First-principles data

| Crystal | Space group | Case | Method | m_e* [m₀] | experiment |
|---|---|---|---|---|---|
| MgCdZn2Te4 | P3m1 | - | PBEsol | 0.09 | - |
| 10H-SiC | P3m1, no. 156 | uniaxial strain ∥ [1-100]: +2% | r2SCAN | 0.47 | unstrained SiC (phase not stated): electron mass 0.6 m_e (mean value) |